CoNiGeSi (P21/m), (001) surface, 11.9 Å film | optB88-vdW | density of electronic states g(E) within roughly 0.2 eV on either side of the Fermi level: 0.626 states/eV per atom
Sn6Ge3Si5 (P1), Mg substituting for Sn (site 5 of 6), 1 in 12 | DFT (r2SCAN) (remark: doubtful) | substitution energy E_sub: 0.55 eV
gamma-MoC (P-6m2), (11-20) surface, 4.4 Å film | DFT-PBEsol | WF: 4.30 eV; vs experiment: MoC (phase not stated): work function 3.8 eV
AlAs, thin (110)-oriented layer, about 10 Å thick, with Sb for the outermost As | HSE06+D3(BJ) | ionization potential (IP): 5.19 eV
LiTa2S4 (P-3m1), atomically thin sheet, 2 layers | optB88-vdW | density of electronic states g(E) within roughly 0.2 eV on either side of the Fermi level: 0.377 states/eV per atom
Se (P3121), I_Se, 1 in 27 | r2SCAN+rVV10 (remark: doubtful: it includes the strain energy of another functional's geometry) | substitution energy E_sub: 0.91 eV
CeTe, thin (001)-oriented layer, about 12 Å thick, with P for the outermost Te | DFT-PBEsol | density of electronic states g(E) within roughly 0.2 eV on either side of the Fermi level: 3.632 states/eV per atom | spin polarisation of the electronic states near the Fermi level: 84.76 % | largest local spin magnetic moment μ_spin: 0.968 μB
CoRh2O4 (Fd-3m) | DFT-PBEsol | mean atomic volume: 10.7 Å³ per atom